DFT results

YSH (P-6m2) (biaxially strained by +1.6% in the (11-20) plane) was studied in AM05, where its atomic volume equals 15.0 Å³ per atom.